DFT results

Within r2SCAN+D3(BJ), a neutral vacancy on the Mo sublattice (site 3 of 3) in TiMo3S6Se2 (space group Pm, #6) (24 atoms/cell) (remark: doubtful: the cell, or its vacuum, may be too small for this result) is found to have a mean outward shift of the defect site's first shell of neighbours of 0.071 Å and a largest shift of a host atom of 0.550 Å.
A neutral La vacancy (site 1 of 3) in La5Pt2Sn (space group Fmmm) (32-atom cell) was studied in r2SCAN meta-GGA, where its mean outward shift of the defect site's first shell of neighbours equals -0.057 Å and its largest shift of a host atom equals 0.219 Å.
A neutral vacancy on the Sn sublattice (next to 4 Ge) in ordered Si0.5Ge0.3Sn0.2 (space group Cm, #8) (30 atoms/cell) was studied in r2SCAN meta-GGA, where its mean outward shift of the defect site's first shell of neighbours equals -0.365 Å and its largest shift of a host atom equals 0.537 Å.
A neutral vacancy on the Bi sublattice in Y5Bi4Te (space group I4/m, #87) (30 atoms/cell) was studied in r2SCAN meta-GGA, where its mean outward shift of the defect site's first shell of neighbours equals 0.015 Å and its largest shift of a host atom equals 0.039 Å.
Within r2SCAN+rVV10, a neutral W antisite on the Mo site (next to 3 S and 3 Te) in WMo2S5Te (space group P3m1, #156) (36 atoms/cell) is found to have a mean outward shift of the defect site's first shell of neighbours of 0.000 Å and a largest shift of a host atom of 0.012 Å.
Within r2SCAN meta-GGA, a neutral vacancy on the Zn sublattice (site 1 of 3) in Ba4Zn3Ge (space group Pmm2, #25) (32 atoms/cell) is found to have a mean outward shift of the defect site's first shell of neighbours of 0.177 Å and a largest shift of a host atom of 0.270 Å.
A neutral vacancy on the Cd sublattice (site 2 of 3) in ordered Mg0.25Cd0.75Se (space group P3m1, #156) (32 atoms/cell) was studied in r2SCAN meta-GGA, where its mean outward shift of the defect site's first shell of neighbours equals -0.084 Å and its largest shift of a host atom equals 0.131 Å.
Within r2SCAN+D3(BJ), a neutral Se vacancy (site 5 of 7) in Hf2Zr2SSe7 (space group P3m1) (48-atom cell) is found to have a mean outward shift of the defect site's first shell of neighbours of 0.065 Å and a largest shift of a host atom of 0.065 Å.
Within r2SCAN meta-GGA, a neutral vacancy on the Te sublattice in scandium monotelluride (ScTe) (space group P4/nmm, #129) (32 atoms/cell) is found to have a mean outward shift of the defect site's first shell of neighbours of -0.133 Å and a largest shift of a host atom of 0.336 Å.
Within r2SCAN meta-GGA, a neutral vacancy on the Pd sublattice in Ba2Pd3In (space group R-3m, #166) (24 atoms/cell) is found to have a mean outward shift of the defect site's first shell of neighbours of 0.017 Å and a largest shift of a host atom of 0.363 Å.
Within r2SCAN meta-GGA, a neutral vacancy on the Mn sublattice in Nb5Mn (space group P4/mmm, #123) (24 atoms/cell) is found to have a mean outward shift of the defect site's first shell of neighbours of -0.021 Å and a largest shift of a host atom of 0.046 Å.
Within r2SCAN meta-GGA, a neutral vacancy on the Sc sublattice (6-fold site) in Sc3Ni4Ge4 (space group Immm, #71) (33 atoms/cell) is found to have a mean outward shift of the defect site's first shell of neighbours of -0.113 Å and a largest shift of a host atom of 0.174 Å.
Within r2SCAN meta-GGA, a neutral vacancy on the C sublattice (next to 3 Hf and 3 V) in Hf5VC2N4 (space group P3m1, #156) (48 atoms/cell) (remark: doubtful) is found to have a mean outward shift of the defect site's first shell of neighbours of 0.115 Å and a largest shift of a host atom of 0.186 Å.
A neutral K-on-Fr antisite in Fr2KYBr6 (space group Fm-3m) (40-atom cell) was studied in r2SCAN meta-GGA, where its mean outward shift of the defect site's first shell of neighbours equals -0.035 Å and its largest shift of a host atom equals 0.037 Å.
A neutral vacancy on the Pd sublattice (next to 12 Pd) in MnPd7 (space group Fm-3m, #225) (32 atoms/cell) was studied in DFT (PBEsol) (remark: not the ground state), where its mean outward shift of the defect site's first shell of neighbours equals -0.037 Å and its largest shift of a host atom equals 0.037 Å.
A neutral In antisite on the Zn site (site 2 of 2) in MgRh4Zn2In (space group P4/mmm, #123) (32 atoms/cell) was studied in r2SCAN meta-GGA, where its mean outward shift of the defect site's first shell of neighbours equals 0.041 Å and its largest shift of a host atom equals 0.042 Å.
Within r2SCAN meta-GGA, a neutral vacancy on the Au sublattice in Ba3Pd4Au4 (space group I-42m, #121) (33 atoms/cell) is found to have a mean outward shift of the defect site's first shell of neighbours of -0.019 Å and a largest shift of a host atom of 0.541 Å.
A neutral vacancy on the Ge sublattice (4-fold site) in SmNi3Ge3 (space group I4/mmm, #139) (28 atoms/cell) was studied in DFT (PBEsol), where its mean outward shift of the defect site's first shell of neighbours equals -0.117 Å and its largest shift of a host atom equals 0.118 Å.
Within DFT (PBEsol), a neutral Se vacancy (next to 1 Cu and 3 Mn) in CuMn4GaSe8 (space group I-4m2) (28-atom cell) is found to have a mean outward shift of the defect site's first shell of neighbours of 0.411 Å and a largest shift of a host atom of 0.754 Å.
Within r2SCAN meta-GGA, a neutral vacancy on the Cu sublattice in Hf2FeCu (space group Fm-3m, #225) (32 atoms/cell) is found to have a mean outward shift of the defect site's first shell of neighbours of -0.066 Å and a largest shift of a host atom of 0.066 Å.
A neutral vacancy on the Zr sublattice in ZrCuSn (space group P6_3mc, #186) (36 atoms/cell) was studied in r2SCAN meta-GGA, where its mean outward shift of the defect site's first shell of neighbours equals -0.021 Å and its largest shift of a host atom equals 0.170 Å.
Within r2SCAN meta-GGA, a neutral vacancy on the Au sublattice (4-fold site) in SrAu6Ga4 (space group P-6m2, #187) (33 atoms/cell) is found to have a mean outward shift of the defect site's first shell of neighbours of -0.490 Å and a largest shift of a host atom of 0.899 Å.
Within r2SCAN meta-GGA, a neutral Ti antisite on the Ru site in Ba2TiRuO6 (space group P4/mmm, #123) (40 atoms/cell) is found to have a mean outward shift of the defect site's first shell of neighbours of -0.021 Å and a largest shift of a host atom of 0.033 Å.
Within r2SCAN meta-GGA, a neutral Ni antisite on the In site (9-fold site) in La3NiIn5 (space group P31m, #157) (27 atoms/cell) is found to have a mean outward shift of the defect site's first shell of neighbours of -0.129 Å and a largest shift of a host atom of 0.169 Å.
A neutral vacancy on the Al sublattice in NbPd9Al2 (space group P4/mmm, #123) (48 atoms/cell) was studied in r2SCAN meta-GGA, where its mean outward shift of the defect site's first shell of neighbours equals 0.020 Å and its largest shift of a host atom equals 0.129 Å.
Within r2SCAN meta-GGA, a neutral vacancy on the Zn sublattice (site 7 of 7) in ordered Hg0.125Zn0.875Se0.125Te0.875 (space group Pm, #6) (32 atoms/cell) is found to have a mean outward shift of the defect site's first shell of neighbours of -0.145 Å and a largest shift of a host atom of 0.304 Å.
A neutral vacancy on the Ba sublattice (site 1 of 2) in Ba4AgGe (space group C2/c, #15) (24 atoms/cell) was studied in DFT (PBEsol), where its mean outward shift of the defect site's first shell of neighbours equals 0.534 Å and its largest shift of a host atom equals 1.386 Å.
A neutral vacancy on the Ge sublattice in ordered Sn0.5Ge0.5InP2 (space group Fmm2, #42) (32 atoms/cell) was studied in r2SCAN meta-GGA, where its mean outward shift of the defect site's first shell of neighbours equals -0.068 Å and its largest shift of a host atom equals 0.310 Å.
Within r2SCAN meta-GGA, a neutral Zr-on-In antisite in Heusler ZrAu2In (space group Fm-3m) (32-atom cell) is found to have a mean outward shift of the defect site's first shell of neighbours of -0.109 Å and a largest shift of a host atom of 0.120 Å.
A neutral Ti antisite on the Ag site in Ti3Ag2 (space group I4/mmm, #139) (25 atoms/cell) was studied in r2SCAN meta-GGA, where its mean outward shift of the defect site's first shell of neighbours equals -0.012 Å and its largest shift of a host atom equals 0.159 Å.
Within r2SCAN meta-GGA, a neutral vacancy on the N sublattice (next to 3 Mo and 3 W) in TaW4MoN6 (space group P-6m2, #187) (48 atoms/cell) is found to have a mean outward shift of the defect site's first shell of neighbours of -0.040 Å and a largest shift of a host atom of 0.138 Å.
Within r2SCAN meta-GGA, a neutral vacancy on the Cu sublattice (next to 3 Bi, 2 Cu and 3 Sn) in Au2Cu4Sn5Bi (space group P3m1, #156) (36 atoms/cell) is found to have a mean outward shift of the defect site's first shell of neighbours of -0.062 Å and a largest shift of a host atom of 0.122 Å.